DFT results

[rev-vdW-DF2] solid Ga(C14H26N3)(Me)2 (C14H26N3 has SMILES CC(C)(C)NCc1ccc(CNC(C)(C)C)[n-]1), molecular crystal, space group P-1, 2 formula units per primitive cell, hypothetical packing copied from the Al analogue: average gallium–nitrogen bond length = 2.129 angstrom, average gallium–carbon bond length = 1.983 angstrom, shortest intermolecular d(C···H) = 2.36 angstrom, smallest intermolecular H–H separation = 2.25 angstrom, shortest intermolecular d(N···C) = 3.39 angstrom, shortest intermolecular d(Ga···C) = 4.36 angstrom
[rev-vdW-DF2] solid Ga(C14H28NSi3)(Et)2 (C14H28NSi3 has SMILES C[Si](C)(C)[C-]([Si](C)(C)C)[Si](C)(C)c1ccccn1), molecular crystal, space group P-1, 2 formula units per primitive cell, hypothetical packing copied from the Al analogue: average gallium–nitrogen bond length = 2.099 angstrom, average gallium–carbon bond length = 2.034 angstrom, shortest intermolecular d(C···H) = 2.69 angstrom, smallest intermolecular H–H separation = 2.20 angstrom, smallest intermolecular C–C separation = 3.60 angstrom